Calculated properties

formula  space group  system  functional  shortest Rh–Rh distance [Å]  shortest Rh–Si distance [Å]  shortest Si–Si distance [Å]
RhSi  Pnma  randomly placed Rh vacancies, 6.0 per 100 lattice sites, or 12% of the Rh sites  DFT (PBEsol)  2.81  2.31  2.43